{"compound": "B2 CoGa", "space_group": "Pm-3m", "method": "PBE", "remark": "without LO-TO splitting", "maximum zone-center phonon frequency (no LO-TO splitting) [1/cm]": 228}